First-principles data

trigonal As2O6Sn in P-31m | r²SCAN | calculated minimum direct energy gap 2.37 eV
tetragonal BiCuO2PbSe in P4/nmm | HSE | calculated minimum direct energy gap 1.35 eV
rhombohedral CuO6VW in R3 | r²SCAN+U | calculated minimum direct energy gap 1.42 eV
monoclinic As8H6Ir8N2RuS10 in P21/c | HSE | calculated minimum direct energy gap 1.57 eV
tetragonal In2SiTe in I-42d | HSE06+D3 | calculated minimum direct energy gap 1.27 eV | calculated Eg (with SOC) 1.11 eV | density ρ 5.24 g/cm3 | ΔE vs. competing phases 121 meV per atom
monoclinic HfO4Ti in P2/c | HSE | calculated minimum direct energy gap 5.09 eV
BeAlCrO4 in P4122 | HSE | calculated minimum direct energy gap 5.68 eV
rhombohedral NiO2Zn in R-3m | r²SCAN+U | calculated minimum direct energy gap 2.33 eV